DFT results

With AMSET without the carriers' screening of phonons (r²SCAN's bands fitted to HSE06's, with spin-orbit coupling), we obtain for chalcopyrite NaPN2 [I-42d] a mobility of electrons at 300 K by AMSET of 35 cm²/(V s), a peak power factor with electrons at 300 K by AMSET of 1.8 μW/(cm K²), a Seebeck coefficient with 10¹⁹ electrons per cm³ at 300 K by AMSET of -236 μV/K, a peak figure of merit with electrons at 300 K for an assumed lattice of 0.05, a mobility of electrons at 300 K by AMSET along the second-best axis of 27 cm²/(V s) and a rate at which polar phonons scatter electrons in the pure crystal at 300 K of 46.6 per ps.
With r2SCAN meta-GGA, we obtain for Heusler Co2MnGa [Fm-3m] a ratio of the second-greatest to the greatest of the three principal plasma energies of 1, a share of sunlight that a flat surface absorbs of 47 %, a transmittance of daylight through a film 10 nm thick of 20 %, a plasmonic quality −ε1/ε2 at 633 nm of 0.00, a reflectance at 633 nm of 45 % and a contrast of the reflectance between polarisations at 633 nm of 0 points.
With derived from first-order quasi-harmonic phonons in HSE06 (with r²SCAN's k-mesh correction), we obtain for NaLa2TaO6 [P21/c] a mismatch between 17 × 10⁻⁶/K and the mean linear thermal expansion at 300 K by HSE06 of 5.61 10⁻⁶/K.
Calculations on Cd2OS [I-42d] with strained cells' stresses (r²SCAN) yield a longitudinal modulus, as AMSET was given it of 103 GPa.